## bare Ir(111), ordered monolayer of the carboxylic acid C13H23F3O2 (R-COOH → RCOO* + ½ H2, R = 12,12,12-trifluorododecyl), 3.93 molecules per nm², 1 per cell
r²SCAN+rVV10 on rev-vdW-DF2 geometries results
remark: not checked against measurements
work function Φ of the uncoated substrate: 5.63 eV